{"formula": "ordered In0.6Al0.4P0.4As0.6", "sg": "R3m", "case": "+0.5% biaxial strain in the (0001) plane", "xc": "B3LYP", "calculated band gap [eV]": 1.19}
{"formula": "ordered In0.25Ga0.25Al0.5N", "sg": "C2/m", "case": "at 2.5 GPa", "xc": "AM05", "calculated band gap [eV]": 2.14}
{"formula": "Rh4As4SO3", "sg": "Cm", "xc": "vdW-DF-cx", "calculated band gap [eV]": 0.39}
{"formula": "ordered SbSeBr0.5Cl0.5", "sg": "Cm", "xc": "DSH", "calculated band gap [eV]": 1.51}